Computed values

Formula; Case; Functional; Remark; Result
interstitial H near the interface of amorphous Al2O3 on amorphous In3GaZn2O8; 6.8 Å into the amorphous In3GaZn2O8 from interface 2, bonded to 1 O at charge +1, bonded to 1 In + 1 Zn at charge -1; HSE06 hybrid DFT; one site in one model; "net spin moment (charge state -1) 0.00 μB; length of the H atom's shortest bond, to Zn (charge state -1) 1.742 Å; intrinsic atomic orbital (IAO) charge of the H atom (charge state -1) -0.38 e"
clean surface of amorphous InGaZnO4; etch step HCl(g) → Cl (on 2 Zn) + H (on 1 O) (HCl splitting its H-Cl bond, starting over Ga and O), 1.16 nm^2 surface supercell; HSE06-D3(BJ)//r²SCAN+rVV10; "not checked against measurements; one patch of a glass that a learned potential made"; "adsorption energy before reaction (negative if bound) -0.51 eV; reaction energy (from the separated reactants to the product) -2.63 eV"
P42/nmc-phase Hf0.5Zr0.5O2 whose cation sites are 6.25% Ca and whose O sites are 3.12% vacant, the vacancies compensating the dopant; epitaxially strained to the (001) plane of the polar phase at 0% biaxial strain, in its own lowest-energy orientation, single Hf15Zr15Ca2O62 SQS; DFT (PBEsol); "the same calculation in r2SCAN+rVV10 missed its lab check; the tetragonal cell is distorted, and is tetragonal only on average"; "mean static permittivity (at fixed strain) 33.0; static permittivity normal to the film (at fixed strain, with its fourfold axis in the film's plane) 38.0; lowest principal static permittivity (at fixed strain) 25.7; middle principal static permittivity (at fixed strain) 31.3; highest principal static permittivity (at fixed strain) 42.0"
attack by two HF(aq) on the SiN_x model cluster SiF3-NHSiH3 with rupture of the Si–N bond; 1 M pre-complexed etchant, +3 explicit H2O, associative route; ωB97M-V/SMD//B3LYP-D4; "this method missed its lab check; the change with temperature is unreliable; rough, as its top isn't a saddle; ωB97M-V's Si-N barriers are far below those from measured etch rates"; "Gibbs energy barrier at 80 °C (largest rise from the reactants or any minimum reached first) 41.7 kJ/mol; log10 of the Eyring rate per bond in s⁻¹ (80 °C, 1 mol/L of preassociated etchant) 6.7"